crystal	symmetry	theory	lowest Γ-point phonon frequency excluding acoustic modes (imaginary reported as negative) [cm⁻¹]
ordered Sn₀.₅Ge₀.₅C₂	P3m1, trigonal	DFT-r2SCAN	89.35